Simulation summary

OH-covered m-HfO2(-111) with 2.3 nm⁻² on-top and 2.3 nm⁻² bridge-bonded OH, after one-for-one F-for-OH exchange of 3.1 OH nm⁻², removal of one surface atom as HfF4(g), 1.31 nm² cell by HSE06//r²SCAN+rVV10 (remark: not checked against measurements; an upper bound) → lowest removal energy found among the sites, with any ligands supplied by the surface 5.78 eV